Al4Cu5Hf [P4/mmm]; LDA; density of states within about 0.2 eV of the Fermi level 0.364 states/eV per atom
AlHg3La [I4mm]; PBEsol; density of states within about 0.2 eV of the Fermi level 0.423 states/eV per atom
ZnNi4La2Ge3 [P-4m2], on the lattice of La2Rh4ZnGe3; optB88-vdW; density of states within about 0.2 eV of the Fermi level 0.741 states/eV per atom
RuHfY4 [P4/mmm]; r²SCAN; density of states within about 0.2 eV of the Fermi level 1.025 states/eV per atom; Drude plasma energy (mean over directions) 2.878 eV; Drude plasma energy (in the basal plane) 2.937 eV; Drude plasma energy (along c) 2.755 eV; resistivity times mean free path, ρλ (mean over directions) 18.77 10⁻¹⁶ Ω m²; resistivity times mean free path, ρλ (in the basal plane) 17.79 10⁻¹⁶ Ω m²
SnInPdBa [R3m]; TM; density of states within about 0.2 eV of the Fermi level 0.519 states/eV per atom; mean Fermi velocity 5.228 10⁵ m/s
Hf2Mo [I4/mmm], on the lattice of Ti2Mo; r2SCAN+SOC; density of states within about 0.2 eV of the Fermi level 1.247 states/eV per atom
Hf2WS3Te3 [P3m1]; EV93; density of states within about 0.2 eV of the Fermi level 0.293 states/eV per atom
LaGaAl [P-6m2]; WC; density of states within about 0.2 eV of the Fermi level 0.635 states/eV per atom; mean Fermi velocity 4.107 10⁵ m/s; shear modulus (Hill average) 49.88 GPa; Young's modulus (Hill average) 120.4 GPa; elastic constant C11 155.0 GPa; elastic constant C12 40.58 GPa
Ir5Ni [P-6m2], on the lattice of NiCu5; vdW-DF-cx; density of states within about 0.2 eV of the Fermi level 0.981 states/eV per atom
WMo2Pt [Ama2], on the lattice of TiMo2Pt; LDA (VWN); density of states within about 0.2 eV of the Fermi level 0.938 states/eV per atom
CsCl-type AlPd; LDA; density of states within about 0.2 eV of the Fermi level 0.309 states/eV per atom; mean Fermi velocity 10.57 10⁵ m/s
HfVW [P3m1]; HSE06; density of states within about 0.2 eV of the Fermi level 0.762 states/eV per atom; mean Fermi velocity 3.889 10⁵ m/s
Sn2V5Ti [P-4m2]; HSE06; density of states within about 0.2 eV of the Fermi level 0.850 states/eV per atom
SnNi4Y [Cmmm]; rSCAN; density of states within about 0.2 eV of the Fermi level 0.743 states/eV per atom
InTi3Si2 [P4/mmm], on the lattice of Ti3InAl2; rSCAN; density of states within about 0.2 eV of the Fermi level 0.626 states/eV per atom
PtMoNbTi [F-43m]; LDA; density of states within about 0.2 eV of the Fermi level 0.992 states/eV per atom; mean Fermi velocity 3.226 10⁵ m/s